Formula & Space group & Theory & Calculated band gap E$_g$ [eV] & expt. \\
\hline
orthorhombic tridymite (SiO2) & C2221 & HSE06@PBE & 7.33 & SiO2 (phase not stated): band gap 9.0 eV (300 K) \\
BaCl2 & Pnma & PW91 & 5.03 & - \\